Simulation summary

Within DFT-PBEsol, cubic Cs2CaMgF6 (Fm-3m) is found to have a K0 of 61 GPa.

Within DFT-PBEsol, orthorhombic ScZr2N3 (Immm) is found to have a K0 of 252 GPa.

Within EAM (force field), tetragonal Ti4AuAg (P4/mmm) (remark: doubtful: it relaxed to a cell whose proportions differ from the given one's by over 8%) is found to have a K0 of 104 GPa.

tetragonal Al5P2AsBi2 (I-4m2) was studied in HISS, where its K0 equals 71 GPa.

tetragonal V2Ru3Zn (P4/mmm) was studied in DFT-PBEsol, where its K0 equals 245 GPa.

tetragonal Ti2CoNi3Al6 (I4mm) was studied in DFT-PBEsol, where its K0 equals 151 GPa.

SrCaNI (P-3m1) was studied in DFT-PBEsol, where its K0 equals 51 GPa.

Within DFT-PBEsol, Zr6PtAl2 (P-62m) is found to have a K0 of 115 GPa.

Ru3Sb2 (P-3m1) was studied in MACE-MPA-0 (machine-learned potential), where its K0 equals 168 GPa.

Within SOGGA11, trigonal vanadium hemicarbide (P-31m) is found to have a K0 of 220 GPa.

monoclinic Mg4CdZnO6 (P2/m) was studied in PET-MAD-S 1.6 (machine-learned potential), where its K0 equals 158 GPa.

Within PET-MAD-S 1.6 (machine-learned potential), tetragonal Zn4SSeTe2 (P-42m) is found to have a K0 of 55 GPa.

Within PET-OMat-S (machine-learned potential), trigonal Nb3V2CN4 (P3m1) is found to have a K0 of 315 GPa.

Within PET-OMAD-S (machine-learned potential), orthorhombic Pb4CGe3 (Amm2) is found to have a K0 of 24 GPa.

tetragonal Ta3Cr2 (I4/mmm) was studied in PET-OMat-S (machine-learned potential), where its K0 equals 209 GPa.

tetragonal BaIr2Sb2 (I4/mmm) was studied in PET-OMat-S (machine-learned potential), where its K0 equals 59 GPa.

tetragonal SrMgAu2Sn (I-4m2) was studied in DFT-PBEsol, where its K0 equals 67 GPa.

Within SevenNet-0 (machine-learned potential), TaTiVCu (Ama2) is found to have a K0 of 164 GPa.

tetragonal Hf2ZnCu (P4/mmm) was studied in PET-OMAD-S (machine-learned potential), where its K0 equals 122 GPa.

Within DFT (LDA), CsIF6 (R-3) is found to have a K0 of 27 GPa.

Within PET-MAD-S 1.6 (machine-learned potential), trigonal RaBi2O6 (P-31m) is found to have a K0 of 69 GPa.

tetragonal LiSrAs (P4/nmm) was studied in PET-MAD-S 1.6 (machine-learned potential), where its K0 equals 41 GPa.

Na2Li2PtO4 (C2/m) was studied in SevenNet-0 (machine-learned potential), where its K0 equals 63 GPa.

Within DFT-PBEsol, YRhH6 (R-3m) is found to have a K0 of 84 GPa.